Computed values

Calculations on Cu₄As₄ClF₁₉ (space group P1, no. 1) with DFT (LDA) (remark: not the ground state) yield a largest atomic spin magnetic moment of 0.000 μ_B.
With r²SCAN+rVV10, we obtain for Mg3Ni5O8 (space group R-3m) (remark: not the ground state) a largest atomic spin magnetic moment of 1.701 μ_B.